Calculated properties

Task: estimate the rev-vdW-DF2 result for the reaction AlCl* → Al* + Cl* on Al/Rh-terminated RhAl(110) precovered with 7.9 P per nm² (1.01 nm² cell) (remark: the layer has a lower arrangement that the search missed; the barrier may be too high, as the path starts above the reactants' lowest state; the surface itself rearranges; counts from the reactant's rearranged layer; the top may be too high, as its layer is in a higher form than the reactant's; the search may have missed a lower arrangement of the layer).
Answer: r(Al···Cl) of the scissile bond in the transition structure 4.68 angstrom, magnitude of the imaginary vibrational wavenumber at the saddle point, slab kept rigid 44 cm-1, net Bader charge of the adsorbate at the transition state 0.02 e and zero-point vibrational energy correction to the forward reaction barrier -0.03 eV

Task: estimate the rev-vdW-DF2 result for the reaction Al(CH3CH(CH2)CH3)Cl2* → Al(CH3CH(CH2)CH3)Cl* + Cl* on Al/Cu-terminated η2-CuAl(001) (axes b < c < a).
Answer: r(Al···Cl) of the scissile bond in the transition structure 4.62 angstrom, magnitude of the imaginary vibrational wavenumber at the saddle point, slab kept rigid 27 cm-1, net Bader charge of the adsorbate at the transition state -0.69 e and zero-point vibrational energy correction to the forward reaction barrier -0.02 eV

Task: estimate the rev-vdW-DF2 result for the elementary step *Al(Me-amd)Cl<sub>2</sub> → *Al(Me-amd)Cl + *Cl on RuAl(110) (Al/Ru-terminated) (Me-amd: N,N'-dimethylacetamidinate).
Answer: r(Al···Cl) of the scissile bond in the transition structure 2.62 angstrom, magnitude of the imaginary vibrational wavenumber at the saddle point, slab kept rigid 79 cm-1, net Bader charge of the adsorbate at the transition state -0.18 e and zero-point vibrational energy correction to the forward reaction barrier 0.01 eV

Q: What does rev-vdW-DF2 give for the reaction Al(N(CH3)2)Cl* → Al(N(CH3)2)* + Cl* on Al-terminated NiAl(100)?
A: The r(Al···Cl) of the scissile bond in the transition structure is 3.09 angstrom, the magnitude of the imaginary vibrational wavenumber at the saddle point, slab kept rigid is 53 cm-1 and the zero-point vibrational energy correction to the forward reaction barrier is -0.01 eV.